First-principles data

With r²SCAN, we obtain for tetragonal Ba1 Ca1 Mg1 (I4mm) (-1% equibiaxial strain in (110)) an out-of-plane strain normal to (110) of 0.361 %.
Calculations on tetragonal Al3 Co1 Ni1 Ru1 (P4mm) (-1% equibiaxial strain in (110)) with r²SCAN yield an out-of-plane strain normal to (110) of 0.562 %.